Calculated properties

BiCuOS [P4/nmm] | DFT (r2SCAN) | magnetic moment 0.00 Bohr magnetons per atom
monoclinic AlCd2CuSe4 [#8] | derived from DFT (r2SCAN) | Eg (r2SCAN starting point of G0W0) 0.45 eV
SrAuP [P63/mmc] | the RPA on formation and cohesion (on r2SCAN's orbitals) | cohesive energy E_coh from ACFDT-RPA 3.68 eV/atom | formation energy in the random phase approximation -0.962 eV/atom
rhombohedral Fe4NbTi5 [#166] | revTPSS | calculated VBM–CBM gap 0.00 eV